We ran GGA-PBEsol on in-plane B diffusion at the Cu(111)/TiN(111) coincidence interface (N-terminated TiN) (lattices matched 4:3 by surface cells, in-plane rotation 30°, TiN lattice strained to fit by -2.4% and -2.4%) (remark: the same calculation in r2SCAN missed its lab check; an idealized interface) and found that its B interstitial migration barrier along [-101] is 1.16 eV and its B interstitial migration barrier along [1-21] is 1.16 eV. When B diffusion along the Σ5 (210)[001] symmetric tilt grain boundary in fcc Cu is calculated with GGA-PBEsol (remark: the same calculation in r2SCAN missed its lab check; may depend on the cell's width), the B interstitial migration barrier along [1-20] is 1.54 eV.